First-principles data

ordered In₀.₅Al₀.₅P₀.₂₅Sb₀.₅As₀.₂₅ (No. 5), on the lattice of Ga2Al2PSb2As by HSE06 → calculated bandgap energy 1.6 eV
V₂W₃C₅ (vanadium tungsten carbide) (No. 38) by r2SCAN → λ_e-ph 0.668, electron MFP at 300 K 3.010 nm